Computed values

compound & symmetry & case & functional & result \\
\hline
LaMg$_{3}$Ag$_{2}$ & P6/mmm & - & DFT (r2SCAN) & g(E$_{F}$) 0.63 per eV per atom \\
KHgNiCl$_{6}$ & C2 & - & r²SCAN+U+rVV10 & modulus of the Ni atomic spin moment with SO coupling 1.62 μB; total spin magnetization with SOC 1.01 μB per formula unit \\
BaLaAg$_{2}$ & P2$_{1}$/m & - & DFT (r2SCAN) & Drude plasma energy ħΩ_p 2.52 eV; root-mean-square Fermi velocity 2.92 ×10⁵ m/s; resistivity–mean free path product (ρλ) 24.5 ×10⁻¹⁶ Ω m²; lowest free-carrier plasma energy 2.28 eV; largest principal plasma frequency 2.87 eV; product of resistivity and electron mean free path along the most favourable axis 19.6 ×10⁻¹⁶ Ω m² \\
Ba$_{3}$Sn$_{2}$O$_{7}$ & Cmmm & - & r²SCAN+rVV10 shifted to the HSE06 gap & absorption threshold for vertical transitions at α = 1 μm⁻¹ 3.86 eV; calculated offset of the absorption onset above the band gap 0.35 eV; absorption threshold for vertical transitions at α = 10 μm⁻¹ 5.56 eV; α$_{dir}$(589 nm) 0.00 per μm; ideal solar conversion efficiency of a 0.5 micron thick PV cell without phonon-assisted absorption 0.3 % \\
Rb$_{3}$VS$_{4}$ & Pnma & - & r²SCAN+rVV10 & Rb 4p orbital occupancy per atom 6.0; rubidium 4p band centre (filled states only, valence band top at zero) -10.00 eV; V 3d orbital occupancy per atom 3.7; vanadium 3d band centre (filled states only, valence band top at zero) -2.06 eV; S 3p orbital occupancy per atom 4.9; sulfur 3p band centre (filled states only, valence band top at zero) -1.46 eV \\
Pd$_{9}$AuAl$_{2}$ & P4/mmm & - & DFT (r2SCAN) & real part of the relative permittivity at 633 nm -9.9; ε″(633 nm) 19 \\
Au$_{12}$Zn$_{6}$In & R$\bar{3}$ & - & DFT (r2SCAN) & atomic volume 16.7 A^3/atom \\
CaLaCrSnO$_{6}$ & Pc & - & r²SCAN+U & 44 component of the elastic stiffness tensor in Voigt notation 98.3 GPa; 55 component of the elastic stiffness tensor in Voigt notation 85.7 GPa; 66 component of the elastic stiffness tensor in Voigt notation 92.2 GPa; 15 component of the elastic stiffness tensor in Voigt notation -1.1 GPa; 25 component of the elastic stiffness tensor in Voigt notation 0.5 GPa; 35 component of the elastic stiffness tensor in Voigt notation 1.0 GPa \\
ZrRuAl$_{2}$ & P4/mmm & - & DFT (r2SCAN) & imaginary part of the interband dielectric function at 0.5 eV 30; imaginary part of the interband dielectric function at 0.75 eV 19; imaginary part of the interband dielectric function at 1 eV 13; imaginary part of the interband dielectric function at 1.25 eV 16; imaginary part of the interband dielectric function at 1.5 eV 15; imaginary part of the interband dielectric function at 2 eV 9.7 \\
hafnium molybdate & P$\bar{3}$m1 & - & r²SCAN+rVV10 & energy separation ΔE to the next valence band 0.00 eV \\
YMg$_{4}$S$_{5}$ & I4/mmm & - & DFT (r2SCAN) & formation enthalpy -1.73 eV per atom \\
Rh$_{2}$Ga$_{3}$ & P$\bar{3}$m1 & - & DFT (r2SCAN) & worst-axis ρ$_{0λ}$ 11.9 ×10⁻¹⁶ Ω m² \\
MnCr$_{2}$Te$_{4}$ & Fdd2 & - & DFT (r2SCAN) & magnetic moment 1.57 μ_B/atom \\
TiW & P2$_{1}$/m & - & DFT (r2SCAN) & mean Bader basin volume V$_{Bader}$ of Ti 11.2 Å³; mean Bader basin volume V$_{Bader}$ of W 21.1 Å³ \\
KAgInBr$_{6}$ & P312 & - & r²SCAN+rVV10 & site-projected magnetic moment of Ag 0.29 μB; site-projected magnetic moment of Br 0.09 μB \\
Rb$_{2}$PuO$_{2}$Br$_{4}$ & C2/m & - & hybrid DFT (HSE06) & calculated smallest direct gap 2.27 eV \\
cubic ruthenium diselenide & - & 99Ru nuclear gamma resonance (NGR) spectrum & DFT (r2SCAN) & δ(Ru) relative to metallic Ru -0.56 mm/s; e²qQ for Ru -0.44 mm/s; EFG V$_{zz}$ (Ru) -5.68 ×10²¹ V/m²; (V$_{xx}$ − V$_{yy}$)/V$_{zz}$ at the Ru site 0.00 \\
Ca$_{2}$HfTaAs$_{4}$ & P2/m & - & DFT (r2SCAN) & g(E$_{F}$) 0.30 per eV per atom \\
C20H14N6PdS4 & P-1 & - & r²SCAN+rVV10 & bulk modulus B 14 GPa \\
GdLuS$_{3}$ & Cmcm & - & hybrid DFT (HSE06) & calculated smallest direct gap 1.86 eV \\
Sc2Rh2O7 & Fd-3m & - & DFT (r2SCAN) & imaginary part of the interband dielectric function at 0.5 eV 17; imaginary part of the interband dielectric function at 0.75 eV 6.3; imaginary part of the interband dielectric function at 1 eV 2.8; imaginary part of the interband dielectric function at 1.25 eV 1.9; imaginary part of the interband dielectric function at 1.5 eV 0.42; imaginary part of the interband dielectric function at 2 eV 0.45 \\
Zr$_{4}$FeAl & P4/mcc & - & DFT (r2SCAN) & EFG V$_{zz}$ (Al) 1.17 ×10²¹ V/m²; (V$_{xx}$ − V$_{yy}$)/V$_{zz}$ at the Al site 0.00; Al quadrupolar coupling constant C$_{Q}$ (absolute value) 4.14 MHz; maximum aluminum nuclear quadrupole resonance (NQR) frequency 1.24 MHz \\
Zn$_{2}$Sn$_{3}$O$_{8}$ & P6$_{3}$mc & - & DFT (r2SCAN) & atomic volume 12.1 A^3/atom \\
Al$_{2}$Te$_{2}$BrCl & Cm & - & r²SCAN+rVV10 & electron effective mass along b 0.14 mₑ; electron effective mass in a direction tilted 17 degrees from the c axis 0.94 mₑ; electron eff. mass (17° off the (100) normal) 4.8 mₑ \\